Computed values

At the r²SCAN level, Ti3Si (space group P42/n) shows a bulk modulus of 133 GPa.
According to r2SCAN+U, MnPdF4 (space group R-3) has a bulk modulus of 112 GPa.
According to r2SCAN+U, VOF (space group P2/m) has a bulk modulus of 166 GPa.
At the r²SCAN level, AlTh2ON3 (space group I4mm) shows a bulk modulus of 200 GPa.
At the r²SCAN level, YAlB4 (space group P4/mmm) shows a bulk modulus of 169 GPa.
At the r²SCAN level, MgB2N2 (space group R-3m) shows a bulk modulus of 259 GPa.
According to r2SCAN+U, V3(BO3)2 (space group Pnnm) has a bulk modulus of 148 GPa.
According to r²SCAN, ScZr3O3N3 (space group R-3) has a bulk modulus of 200 GPa.
According to r²SCAN, Zr2(CN2)N2 (space group P63/mmc) has a bulk modulus of 170 GPa.
According to r²SCAN, Fe4CoNiPd2Al8 (space group I4/mmm) has a bulk modulus of 150 GPa.
At the r2SCAN+U level, LaCu3AlTc3O12 (space group R-3) shows a bulk modulus of 226 GPa.
According to r²SCAN, BeP2S6 (space group Fdd2) has a bulk modulus of 30 GPa.